DFT (r2SCAN) run on V2CdZnCu2O8 (space group No. 12) finished: shortest distance from Zn to its first shell of neighbours = 2.105 Å, longest distance from Zn to its first shell of neighbours = 2.107 Å